## Sr8Bi4H2O (I4/mmm), (114) surface
r²SCAN results
surface energy γ: 0.58 J m-2